* RuNb2Ta [#216]: r2SCAN ħω_p 5.79 eV, RMS Fermi velocity 6.13 ×10⁵ m/s, ρ·λ 9.67 ×10⁻¹⁶ Ω m²
* AlGaCa3Ge2 [#44]: r2SCAN mean Ca Bader volume 15.4 Å³, mean Ga Bader volume 28.6 Å³, mean Al Bader volume 16.6 Å³, mean Ge Bader volume 39.5 Å³
* Bi2SbTe3 [#164]: r²SCAN+rVV10 number of 5p electrons per antimony atom in filled states 2.7, number of 5s electrons per tellurium atom in filled states 1.9, Te 5s-band center vs. E_F (occupied states) -11.57 eV, number of 5p electrons per tellurium atom in filled states 4.3, Te 5p-band center vs. E_F (occupied states) -3.09 eV
* ZnZr2 [#63]: r2SCAN shear modulus μ 37.6 GPa, modulus of elasticity in tension 100 GPa, Poisson's coefficient ν 0.33, density 6.86 g/cm^3, inverse volume compressibility 99.8 GPa, universal anisotropy index A^U 1.2
* ScLiP2S6 [#163]: r²SCAN+rVV10 NN P–S separation 2.03 Å, NN Sc–S separation 2.60 Å, NN Li–S separation 2.68 Å
* Bi3Ba2 [#71]: r²SCAN+rVV10 shear modulus μ 18.3 GPa, modulus of elasticity in tension 47.1 GPa, Poisson's coefficient ν 0.29, density 7.78 g/cm^3, inverse volume compressibility 36.9 GPa, universal anisotropy index A^U 0.65
* PdCu2Zn8 [Imm2]: r2SCAN mean Pd Bader volume 18.2 Å³, mean Cu Bader volume 13.9 Å³, mean Zn Bader volume 13.2 Å³
* C12H8BrClN2O4 [#2]: r²SCAN+rVV10 electron m* at 23° relative to the c axis 2.6 m_0, electron effective mass at 16° from the b axis 7.0 m_0, electron mass in a direction 14° away from the perpendicular to the b–c plane 14 m_0
* RaSr2Se3 [P-3m1]: r²SCAN+rVV10 NN Sr–Se separation 3.15 Å, NN Ra–Se separation 3.34 Å
* ZnIrTa [#189]: r2SCAN formation energy from the elements -0.47 eV/atom
* V2CuO6 [#15]: r²SCAN+U NN V–O separation 1.65 Å, NN Cu–O separation 1.94 Å
* TiCoIrPt [Pmmm]: r2SCAN theoretical bandgap 0.00 eV
* PuBaTlCl6 [#9]: r²SCAN+U number of 5f electrons per plutonium atom in filled states 5.2, mean energy of the filled plutonium 5f states measured from the valence band edge -0.61 eV, number of 3p electrons per chlorine atom in filled states 5.5, mean energy of the filled chlorine 3p states measured from the valence band edge -2.69 eV
* PtMgTe2 [#71]: r²SCAN+rVV10 average net Bader charge per Mg atom 1.63 e, average net Bader charge per Pt atom -0.94 e, average net Bader charge per Te atom -0.35 e
* ZnAg2La6 [#164]: r2SCAN bare intraband plasma frequency ħω_p 3.09 eV, minimum unscreened plasma energy over polarizations 2.86 eV, lowest bulk plasmon energy 10.56 eV, negative of the ratio of the real to the imaginary part of the permittivity at 633 nm 0.51, total solar absorptance of an opaque surface 34 %, light transmittance τ_v of a 10 nm layer 24 %
* CaNi2AsP [I4mm]: r2SCAN (remark: metallic, and in good metals electrons carry most of the heat) Pugh's ductility index (B/G) 1.66, v_l 5.71 km/s, transverse sound velocity 3.30 km/s, average elastic wave velocity v_m 3.67 km/s, Debye temperature 441 K, minimum lattice thermal conductivity 1.1 W/mK
* Y2CS [R-3m]: r2SCAN pressure derivative of the band gap -27.7 meV/GPa, theoretical slope of E_g versus the natural logarithm of volume 3.04 eV, theoretical direct-gap volume deformation potential a_V 3.19 eV, inverse volume compressibility 110 GPa
* MgLa6Ge2Se14 [#143]: r²SCAN+rVV10 C15 1.2 GPa
* Au2Sc4O [#139]: r2SCAN average interband dielectric loss factor ε″ over the 800–2500 nm band 21
* Cd4TeS3 [#160]: HSE06 theoretical direct band gap 0.67 eV, theoretical band gap with SOC 0.36 eV, theoretical SOC-corrected minimum direct gap 0.36 eV
* RhLa2Ge [#38]: r2SCAN ρλ along the worst axis 33.4 ×10⁻¹⁶ Ω m²
* K2Cd2OSe2 [C2/m]: r²SCAN+rVV10 EFG V_zz (O) 10.9 ×10²¹ V/m², oxygen electric field gradient (EFG) asymmetry parameter 0.03, magnitude of e²qQ/h at the O site 6.75 MHz, highest O NQR frequency 2.03 MHz, EFG V_zz (Se) -6.23 ×10²¹ V/m², selenium electric field gradient (EFG) asymmetry parameter 0.59
* MnBr2 [P-3m1]: r²SCAN+U+rVV10 shifted to the HSE06 gap long-wavelength limit of the optical refractive index n_∞ 1.95, ε_∞ 3.81, real part of the complex refractive index at 589 nm 2.00, birefringence in the long-wavelength limit 0.043, 589 nm birefringence 0.048, Abbe number V_d 30
* Zn11PtMg [#12]: r2SCAN colour parameter L* 89, CIELAB a* 0.00, CIELAB b* 1, C*_ab 1
* Bi2IrBa [#63]: r²SCAN+rVV10 mean atomic volume 29.7 Å^3/atom
* Sn2La6AsTe3 [#12]: r²SCAN+rVV10 average net Bader charge per La atom 1.56 e, average net Bader charge per Sn atom -1.77 e, average net Bader charge per As atom -1.77 e, average net Bader charge per Te atom -1.34 e
* AgSrO2 [#12]: r2SCAN m_h* along b 0.37 m_0, hole effective mass along a direction 10° from [10−1] 1.0 m_0, hole effective mass along a direction 27° from [101] 3.9 m_0
* Bi2Ca4S [#142]: r²SCAN+rVV10 NN Ca–S separation 2.59 Å, NN Ca–Bi separation 3.15 Å
* PdRuNb [#12]: r2SCAN bare intraband plasma frequency ħω_p 4.50 eV, minimum unscreened plasma energy over polarizations 3.60 eV, lowest bulk plasmon energy 10.50 eV, total solar absorptance of an opaque surface 38 %, light transmittance τ_v of a 10 nm layer 12 %, width of the hyperbolic region 0.00 eV
* InNi4Se8 [#216]: r2SCAN density of states at the Fermi level 0.28 per eV per atom
* chalcopyrite SnZnP2 [#122]: r2SCAN VB1–VB2 splitting 0.00 eV
* CaLaRh4 [F-43m]: r2SCAN mean atomic volume 18.2 Å^3/atom